According to LDA, a W_Sn center in L12 Pt3Sn (No. 221) (substitution level 1/8) has a density of states within about 0.4 eV of the Fermi energy of 0.486 states/eV per atom. According to PBEsol, a (100)-oriented W7Mo5 surface (No. 12) (20.0-Å-thick slab) has a density of states within about 0.2 eV of the Fermi energy of 0.690 states/eV per atom. According to mTASK, a (10-11)-oriented MgIn6Sn2 surface (No. 164) (8.2-Å-thick slab) (remark: doubtful) has a density of states within about 0.2 eV of the Fermi energy of 0.339 states/eV per atom. According to r2SCAN, a (101)-oriented Zr4CoPt surface (No. 124) (8.3-Å-thick slab) has a work function of 3.57 eV. According to r2SCAN, SnSTe (No. 74) has a density of states within about 0.4 eV of the Fermi energy of 0.203 states/eV per atom. According to HSE06, Ga3NPSb (No. 8) has a density of states within about 0.2 eV of the Fermi energy of 0.059 states/eV per atom. According to SevenNet-0 (machine-learned potential), a (001)-oriented NiVO4 surface (No. 12) (18.0-Å-thick slab) has a surface energy γ of 0.35 J m⁻². According to optB88-vdW, a Bi_Ag center in PtAg3 (No. 221) (substitution level 1/24) has a density of states within about 0.4 eV of the Fermi energy of 0.271 states/eV per atom.